| Compound | Space group | Functional | Calculated minimum direct band gap [eV] |
|---|---|---|---|
| orthorhombic AgInSTe | I2$_1$2$_1$2$_1$ | evGW@r2SCAN | 1.060 |